DFT results

NNb₂O₅Y (space group P1) was studied in r²SCAN, where its E_form equals -2.91 eV atom⁻¹.

Rh3Pt3Zn2 (space group Pmmm) was studied in r²SCAN, where its DOS at EF equals 0.70 per eV per atom.

Within r²SCAN, hafnium tetrafluoride (space group I4₁/amd) is found to have an average Bader volume of Hf of 9.2 Å³ and an average Bader volume of F of 12.6 Å³.

InLa₃Sn₆ (space group Cmmm) was studied in r²SCAN, where its N_5d(EF) of La in states/(eV·La atom) equals 0.42, its N_4f(EF) of La in states/(eV·La atom) equals 0.12, its N_5s(EF) of In in states/(eV·In atom) equals 0.18, its N_5p(EF) of In in states/(eV·In atom) equals 0.19, its N_5s(EF) of Sn in states/(eV·Sn atom) equals 0.046 and its N_5p(EF) of Sn in states/(eV·Sn atom) equals 0.42.